* a-SiO$_{2}$ slab with 4.1 surface OH per nm², reaction O-[C4H12NSi]* + HfCl4 → O-HfCl3* + [C4H12NSi]Cl at a full inhibitor layer of bis(dimethylamino)dimethylsilane (bound by SiMe2(NMe2)2 + H* → SiC4H12N* + C2H7N; 2.1 per nm²), A = 1.45 nm², P = 10 Pa: transition-state theory on HSE06-D3(BJ)//r²SCAN+rVV10 (remark: not checked against measurements; from a constrained structure, not a true saddle; one patch of a glass that a learned potential made; the slab has a lower form; with estimated vibrations) log10 of the rate constant of the reaction from the adsorbed state in s⁻¹ (250 °C) -0.4